First-principles data

| formula | space group | system | theory | remark | result |
|---|---|---|---|---|---|
| rutile GeO2 | P4_2/mnm, tetragonal | Cu interstitial, with the pure elements as reservoirs | rev-vdW-DF2 with HSE06 band edges | a lower state may be missing; not checked against measurements | formation energy ΔE_f with the Fermi level at the center of the bandgap 3.15 eV; most stable charge state with the Fermi level at midgap 2 e |
| Al7BN8 | Cm, monoclinic | Al-site Ir, an ordered alloy, on the 4b site with 4 N neighbours at a mean 1.90 Å, with the pure elements as reservoirs | HSE06 | a hybrid suits this metal reservoir poorly; not checked against measurements | formation energy ΔE_f with the Fermi level at the center of the bandgap 6.75 eV; most stable charge state with the Fermi level at midgap 0.00 e; defect formation energy at the valence band maximum (q = +3) 2.76 eV; defect formation energy at the valence band maximum (q = +2) 3.01 eV; defect formation energy at the valence band maximum (q = +1) 4.63 eV; defect formation energy at the valence band maximum (q = 0) 6.75 eV |
| rock-salt PbSe | Fm-3m, cubic | Pb-site Ga, with the pure elements as reservoirs | rev-vdW-DF2 with HSE06 band edges | not checked against measurements | formation energy ΔE_f with the Fermi level at the center of the bandgap 0.58 eV; most stable charge state with the Fermi level at midgap -1 e |
| ordered Mg0.25Zn0.75Se | P-43m, cubic | Mg-site As, an ordered alloy, with the pure elements as reservoirs | HSE06 | not checked against measurements | formation energy ΔE_f with the Fermi level at the center of the bandgap 4.00 eV; most stable charge state with the Fermi level at midgap 1 e; defect formation energy at the valence band maximum (q = +2) 2.31 eV; defect formation energy at the valence band maximum (q = +1) 2.68 eV; defect formation energy at the valence band maximum (q = 0) 4.59 eV; defect formation energy at the valence band maximum (q = -1) 6.89 eV |